- In2O3 in the amorphous state, H atom (neighbours In at 1.82 Å (which has 4 O), In at 2.03 Å (5 O); nearest O at 2.37 and 2.47 Å) at interstitial H (charge -1; as H on metal; nearest metals In at 1.8 Å, In at 2.0 Å, In at 2.5 Å, In at 3.3 Å and In at 3.7 Å): DFT-r2SCAN (remark: such values missed their lab check, which had only other elements; a learned potential made the glass; usually not the lowest form at this charge) ²H QCC (C_Q) 0.049 MHz, EFG asymmetry parameter η 0.49
- InGaZnO4 in the amorphous state, H atom (neighbours Zn at 1.78 Å (which has 4 O), Ga at 1.80 Å (4 O), In at 2.08 Å (5 O); nearest O at 2.41 and 2.43 Å) at interstitial H (charge -1; as H on metal; nearest metals Zn at 1.8 Å, Ga at 1.8 Å, In at 2.1 Å, In at 2.7 Å and Zn at 3.1 Å): DFT-r2SCAN (remark: such values missed their lab check, which had only other elements; a learned potential made the glass; usually not the lowest form at this charge) ²H QCC (C_Q) 0.045 MHz, EFG asymmetry parameter η 0.75
- a-InGaZnO (In:Ga:Zn = 10:1:1), H atom (of a hydroxyl; nearest O at 0.970 and 2.33 Å; its O has Ga at 2.00 Å (which has 6 O), In at 2.17 Å (4 O)) at interstitial H (charge -1; as a hydroxyl; nearest metals In at 2.6 Å, Ga at 2.6 Å, Ga at 2.8 Å, In at 2.8 Å and In at 3.1 Å): HSE06 on r2SCAN geometries (remark: such values missed their lab check, which had only other elements; a learned potential made the glass; it may ionize in a larger cell; metals trap two of the electrons, and in HSE06 such forms are almost never as stable as charge +1; includes a lasting rearrangement of the glass) ²H QCC (C_Q) 0.289 MHz, EFG asymmetry parameter η 0.06
- a-InGaZnO (In:Ga:Zn = 5:1:3), H atom (of a hydroxyl; nearest O at 1.007 and 1.57 Å; its O has Zn at 1.91 Å (which has 4 O), Zn at 1.97 Å (4 O), Zn at 2.12 Å (5 O)) at interstitial H (charge -1; as a hydroxyl; nearest metals Zn at 2.5 Å, Zn at 2.6 Å, Zn at 2.6 Å, In at 2.9 Å and In at 2.9 Å): LAK on r2SCAN geometries (remark: such values missed their lab check, which had only other elements; a learned potential made the glass; metals trap two of the electrons, and in HSE06 such forms are almost never as stable as charge +1; includes a lasting rearrangement of the glass) ²H QCC (C_Q) 0.171 MHz, EFG asymmetry parameter η 0.02
- a-InGaZnO (In:Ga:Zn = 1:3:6), H atom (of a hydroxyl; nearest O at 0.994 and 1.74 Å; its O has Ga at 1.91 Å (which has 5 O), In at 2.23 Å (6 O), Zn at 2.24 Å (6 O)) at interstitial H (charge +1; as a hydroxyl; nearest metals Ga at 2.3 Å, Zn at 2.5 Å, In at 2.6 Å, In at 2.9 Å and Ga at 2.9 Å): LAK on r2SCAN geometries (remark: such values missed their lab check, which had only other elements; a learned potential made the glass) ²H QCC (C_Q) 0.204 MHz, EFG asymmetry parameter η 0.06
- amorphous In-Ga-Zn oxide (In:Ga:Zn = 1:3:2), H atom (of a hydroxyl; nearest O at 0.971 and 2.37 Å; its O has Ga at 1.94 Å (which has 5 O), Ga at 2.00 Å (5 O)) at an O vacancy holding two H (charge +2; as one H on metal and a hydroxyl; the missing O was bonded to 1 In, 1 Ga and 2 Zn; nearest metals Ga at 1.7 Å, Zn at 2.1 Å, Zn at 2.3 Å, In at 2.8 Å and Ga at 3.5 Å): HSE06 on r2SCAN geometries (remark: such values missed their lab check, which had only other elements; a learned potential made the glass) ²H QCC (C_Q) 0.286 MHz, EFG asymmetry parameter η 0.10
- a-InGaZnO (In:Ga:Zn = 3:1:1), H atom (neighbours Zn at 1.68 Å (which has 3 O), In at 1.94 Å (5 O); nearest O at 2.19 and 2.50 Å) at interstitial H (charge -1; as H on metal; nearest metals Zn at 1.7 Å, In at 1.9 Å, Zn at 2.5 Å, Ga at 3.0 Å and In at 3.1 Å): HSE06 on r2SCAN geometries (remark: such values missed their lab check, which had only other elements; a learned potential made the glass; usually not the lowest form at this charge; the sign means little, as η is near 1) ²H QCC (C_Q) 0.038 MHz, EFG asymmetry parameter η 0.96
- amorphous In-Zn-O with In:Zn = 1:3, H atom (neighbours Zn at 1.64 Å (which has 3 O), Zn at 1.70 Å (3 O); nearest O at 2.74 and 2.75 Å; H at 2.15 Å) at an O vacancy holding two H (charge 0; as two H on metals; the missing O was bonded to 1 In and 3 Zn; nearest metals Zn at 1.9 Å, Zn at 2.1 Å, Zn at 2.2 Å, In at 2.3 Å and Zn at 3.0 Å): HSE06 on r2SCAN geometries (remark: such values missed their lab check, which had only other elements; a learned potential made the glass) ²H QCC (C_Q) 0.078 MHz, EFG asymmetry parameter η 0.21
- a-InGaZnO (In:Ga:Zn = 1:2:1), H atom (neighbours Zn at 1.61 Å (which has 3 O), In at 1.92 Å (5 O); nearest O at 2.33 and 2.62 Å) at interstitial H (charge -1; as H on metal; nearest metals Zn at 1.6 Å, In at 1.9 Å, Ga at 2.8 Å, In at 2.9 Å and In at 2.9 Å): DFT-r2SCAN (remark: such values missed their lab check, which had only other elements; a learned potential made the glass; usually not the lowest form at this charge) ²H QCC (C_Q) 0.074 MHz, EFG asymmetry parameter η 0.12
- a-InGaZnO (In:Ga:Zn = 2:1:2), H atom (neighbours In at 1.90 Å (which has 6 O), In at 2.01 Å (5 O); nearest O at 2.45 and 2.62 Å) at interstitial H (charge -1; as H on metal; nearest metals In at 1.9 Å, In at 2.0 Å, Zn at 3.1 Å, Zn at 3.2 Å and In at 3.3 Å): LAK on r2SCAN geometries (remark: such values missed their lab check, which had only other elements; a learned potential made the glass; the structure isn't a minimum in HSE06; usually not the lowest form at this charge) ²H QCC (C_Q) 0.037 MHz, EFG asymmetry parameter η 0.68
- a-InGaZnO (In:Ga:Zn = 4:2:3), H atom (of a hydroxyl; nearest O at 1.013 and 1.58 Å; its O has In at 2.08 Å (which has 5 O), In at 2.10 Å (6 O)) at interstitial H (charge -1; as a hydroxyl; nearest metals In at 2.6 Å, In at 2.7 Å, In at 2.8 Å, In at 2.8 Å and Zn at 3.1 Å): DFT-r2SCAN (remark: such values missed their lab check, which had only other elements; a learned potential made the glass; it may ionize in a larger cell; metals trap two of the electrons, and in HSE06 such forms are almost never as stable as charge +1; includes a lasting rearrangement of the glass) ²H QCC (C_Q) 0.163 MHz, EFG asymmetry parameter η 0.14
- amorphous In-Ga-Zn oxide (In:Ga:Zn = 1:1:2), H atom (neighbours Ga at 1.56 Å (which has 3 O), In at 2.42 Å (5 O); nearest O at 2.43 and 2.55 Å) at interstitial H (charge -1; as H on metal; nearest metals Ga at 1.6 Å, Ga at 2.4 Å, In at 2.4 Å, Zn at 2.5 Å and Zn at 3.2 Å): LAK on r2SCAN geometries (remark: such values missed their lab check, which had only other elements; a learned potential made the glass; usually not the lowest form at this charge) ²H QCC (C_Q) 0.075 MHz, EFG asymmetry parameter η 0.01
- amorphous Ga-Zn-O with Ga:Zn = 2:1, H atom (of a hydroxyl; nearest O at 1.005 and 1.63 Å; its O has Ga at 1.90 Å (which has 4 O), Zn at 1.99 Å (4 O), Zn at 2.19 Å (4 O)) at interstitial H (charge -1; as a hydroxyl; nearest metals Ga at 2.4 Å, Zn at 2.4 Å, Ga at 2.7 Å, Ga at 2.9 Å and Ga at 2.9 Å): LAK on r2SCAN geometries (remark: such values missed their lab check, which had only other elements; a learned potential made the glass; metals trap two of the electrons, and in HSE06 such forms are almost never as stable as charge +1; includes a lasting rearrangement of the glass) ²H QCC (C_Q) 0.178 MHz, EFG asymmetry parameter η 0.04
- Ga2O3 in the amorphous state, H atom (neighbours Ga at 1.55 Å (which has 3 O); nearest O at 2.28 and 2.62 Å) at interstitial H (charge -1; as H on metal; nearest metals Ga at 1.6 Å, Ga at 2.4 Å, Ga at 2.6 Å, Ga at 2.9 Å and Ga at 2.9 Å): DFT-r2SCAN (remark: such values missed their lab check, which had only other elements; a learned potential made the glass; the structure isn't a minimum in HSE06; usually not the lowest form at this charge) ²H QCC (C_Q) 0.078 MHz, EFG asymmetry parameter η 0.09
- amorphous Ga-Zn-O with Ga:Zn = 1:5, H atom (neighbours Zn at 1.62 Å (which has 3 O), Zn at 1.73 Å (3 O); nearest O at 2.53 and 2.77 Å) at interstitial H (charge -1; as H on metal; nearest metals Zn at 1.6 Å, Zn at 1.7 Å, Zn at 3.2 Å, Zn at 3.2 Å and Zn at 3.2 Å): DFT-r2SCAN (remark: such values missed their lab check, which had only other elements; a learned potential made the glass; usually not the lowest form at this charge) ²H QCC (C_Q) 0.051 MHz, EFG asymmetry parameter η 0.81
- a-InGaZnO (In:Ga:Zn = 2:1:3), H atom (neighbours In at 1.75 Å (which has 4 O); nearest O at 2.44 and 2.63 Å) at interstitial H (charge -1; as H on metal; nearest metals In at 1.8 Å, In at 2.5 Å, In at 2.9 Å, In at 3.2 Å and Zn at 3.3 Å): HSE06 on r2SCAN geometries (remark: such values missed their lab check, which had only other elements; a learned potential made the glass; usually not the lowest form at this charge) ²H QCC (C_Q) 0.057 MHz, EFG asymmetry parameter η 0.06
- a-InGaZnO (In:Ga:Zn = 3:2:1), H atom (neighbours In at 1.77 Å (which has 4 O), Zn at 1.93 Å (4 O); nearest O at 2.43 and 2.78 Å) at an O vacancy holding one H (charge +1; as H on metal; the missing O was bonded to 2 In and 1 Zn; nearest metals In at 1.9 Å, Zn at 2.3 Å, In at 2.6 Å, Ga at 2.9 Å and Ga at 3.3 Å): LAK on r2SCAN geometries (remark: such values missed their lab check, which had only other elements; a learned potential made the glass; includes a lasting rearrangement of the glass) ²H QCC (C_Q) 0.072 MHz, EFG asymmetry parameter η 0.11
- a-InGaZnO (In:Ga:Zn = 3:1:2), H atom (neighbours In at 1.98 Å (which has 4 O), In at 2.08 Å (5 O); nearest O at 2.53 and 2.58 Å) at an O vacancy holding one H (charge -1; as H on metal; the missing O was bonded to 3 In and 1 Zn; nearest metals In at 1.7 Å, In at 2.1 Å, In at 2.5 Å, In at 2.7 Å and Zn at 3.7 Å): HSE06 on r2SCAN geometries (remark: such values missed their lab check, which had only other elements; a learned potential made the glass; it may ionize in a larger cell; metals trap two of the electrons, and in HSE06 such forms are almost never as stable as charge +1) ²H QCC (C_Q) 0.038 MHz, EFG asymmetry parameter η 0.11
- amorphous In-Ga-O with In:Ga = 1:1, H atom (neighbours Ga at 1.66 Å (which has 4 O), In at 1.96 Å (5 O); nearest O at 2.58 and 2.58 Å) at an O vacancy holding one H (charge +1; as H on metal; the missing O was bonded to 3 In and 1 Ga; nearest metals Ga at 1.9 Å, In at 2.2 Å, In at 2.5 Å, In at 2.8 Å and In at 3.2 Å): HSE06 on r2SCAN geometries (remark: such values missed their lab check, which had only other elements; a learned potential made the glass) ²H QCC (C_Q) 0.063 MHz, EFG asymmetry parameter η 0.46
- a-InGaZnO (In:Ga:Zn = 2:1:1), H atom (of a hydroxyl; nearest O at 0.986 and 1.80 Å; its O has In at 2.22 Å (which has 5 O), In at 2.30 Å (6 O), In at 2.45 Å (6 O)) at interstitial H (charge +1; as a hydroxyl; nearest metals In at 2.6 Å, Ga at 2.6 Å, In at 2.6 Å, Ga at 2.6 Å and In at 2.9 Å): DFT-r2SCAN (remark: such values missed their lab check, which had only other elements; a learned potential made the glass; includes a lasting rearrangement of the glass) ²H QCC (C_Q) 0.233 MHz, EFG asymmetry parameter η 0.10
- amorphous Ga-Zn-O with Ga:Zn = 5:1, H atom (of a hydroxyl; nearest O at 0.966 and 2.33 Å; its O has Ga at 1.85 Å (which has 4 O), Zn at 2.01 Å (5 O)) at interstitial H (charge +1; as a hydroxyl; nearest metals Ga at 2.5 Å, Zn at 2.6 Å, Ga at 2.8 Å, Ga at 3.4 Å and Zn at 3.5 Å): LAK on r2SCAN geometries (remark: such values missed their lab check, which had only other elements; a learned potential made the glass; includes a lasting rearrangement of the glass) ²H QCC (C_Q) 0.295 MHz, EFG asymmetry parameter η 0.07
- amorphous In-Zn-O with In:Zn = 5:1, H atom (neighbours In at 1.87 Å (which has 5 O), In at 1.99 Å (4 O); nearest O at 2.43 and 2.67 Å) at an O vacancy holding one H (charge -1; as H on metal; the missing O was bonded to 3 In; nearest metals In at 1.9 Å, In at 2.0 Å, In at 2.4 Å, In at 2.7 Å and Zn at 4.0 Å): HSE06 on r2SCAN geometries (remark: such values missed their lab check, which had only other elements; a learned potential made the glass; the structure isn't a minimum in HSE06; it may ionize in a larger cell; metals trap two of the electrons, and in HSE06 such forms are almost never as stable as charge +1) ²H QCC (C_Q) 0.037 MHz, EFG asymmetry parameter η 0.88
- amorphous In-Ga-Zn oxide (In:Ga:Zn = 1:1:4), H atom (of a hydroxyl; nearest O at 0.985 and 1.71 Å; its O has Zn at 1.98 Å (which has 4 O), In at 2.06 Å (5 O)) at interstitial H (charge +1; as a hydroxyl; nearest metals Zn at 2.3 Å, Ga at 2.5 Å, Zn at 2.5 Å, In at 2.6 Å and Zn at 2.9 Å): DFT-r2SCAN (remark: such values missed their lab check, which had only other elements; a learned potential made the glass; includes a lasting rearrangement of the glass) ²H QCC (C_Q) 0.225 MHz, EFG asymmetry parameter η 0.07
- amorphous In-Ga oxide (In:Ga = 3:1), H atom (neighbours In at 1.88 Å (which has 5 O), In at 2.00 Å (5 O), In at 2.25 Å (5 O); nearest O at 2.64 and 2.73 Å) at an O vacancy holding two H (charge +2; as one H on metal and a hydroxyl; the missing O was bonded to 3 In; nearest metals In at 1.8 Å, In at 2.2 Å, In at 2.3 Å, In at 3.7 Å and In at 3.7 Å): LAK on r2SCAN geometries (remark: such values missed their lab check, which had only other elements; a learned potential made the glass; the sign means little, as η is near 1) ²H QCC (C_Q) 0.043 MHz, EFG asymmetry parameter η 0.89
- a-InGaZnO (In:Ga:Zn = 2:2:1), H atom (of a hydroxyl; nearest O at 0.995 and 1.62 Å; its O has Zn at 1.91 Å (which has 4 O), Ga at 1.98 Å (5 O), Zn at 2.46 Å (5 O)) at interstitial H (charge -1; as a hydroxyl; nearest metals Zn at 2.3 Å, Zn at 2.4 Å, Ga at 2.7 Å, Zn at 2.7 Å and Ga at 2.7 Å): LAK on r2SCAN geometries (remark: such values missed their lab check, which had only other elements; a learned potential made the glass; the structure isn't a minimum in HSE06; metals trap two of the electrons, and in HSE06 such forms are almost never as stable as charge +1) ²H QCC (C_Q) 0.193 MHz, EFG asymmetry parameter η 0.07